[HSE06 on r2SCAN geometries] ZrB2 (zirconium boride) (P6/mmm, No. 191), interstitial copper diffusion (remark: not checked against measurements; a hybrid on so coarse a k-mesh is unreliable in a metal): migration barrier within the (001) plane = 2.53 eV
[RPBE] diffusion of the Ru vacancy in bulk RuAl (remark: the same calculation in r2SCAN missed its lab check): energy barrier for migration = 1.96 eV
[DFT-PBEsol] Rh surface vacancy on MnP-structured RhSi(010) with mixed Rh–Si termination, surface reconstruction not considered (remark: the same calculation in r2SCAN missed its lab check on pure metals' adatoms; a lower path may exist): E_m⊥, migration barrier perpendicular to the [100] direction = 2.84 eV, E_a of diffusion ⊥ [100], formation energy included, stoichiometric crystal at 300 °C = 3.69 eV
[DFT-PBEsol] single Al vacancy on Al3V(001) (D0_22 phase, Al termination), most stable bulk-truncated termination (remark: the same calculation in r2SCAN missed its lab check on pure metals' adatoms; this ideal face wouldn't be stable in equilibrium): migration energy E_m = 0.32 eV
[DFT-r2SCAN] intermetallic PdAl (P213, No. 198), V_Pd–V_Al complex (remark: this method missed its lab check on diffusion in compounds): diffusion energy barrier = 0.79 eV, Q (formation plus migration), stoichiometric crystal at 300 °C = 4.01 eV
[HSE06 on r2SCAN geometries] NbN (niobium nitride) (P-6m2, No. 187), interstitial copper diffusion (remark: not checked against measurements; a hybrid on so coarse a k-mesh is unreliable in a metal): migration barrier within the (001) plane = 4.38 eV
[RPBE] Ni vacancy on the Al/Ni-terminated (211) surface of CsCl-type NiAl, surface reconstruction not considered (remark: the same calculation in r2SCAN missed its lab check on pure metals' adatoms; a lower path may exist): E_m⊥, migration barrier perpendicular to the [01-1] direction = 2.03 eV, E_a of diffusion ⊥ [01-1], formation energy included, stoichiometric crystal at 300 °C = 2.33 eV
[optB86b-vdW on r2SCAN geometries] Ru (P63/mmc, No. 194), vacancy-mediated copper diffusion, replacing ruthenium, with a ruthenium-site vacancy as its partner (remark: not checked against measurements): activation energy for migration in three dimensions = 2.06 eV, energy of the highest solute–vacancy exchange transition state above the lowest-energy solute–vacancy pair = 1.25 eV, vacancy–solute binding energy, positive for attraction = 0.23 eV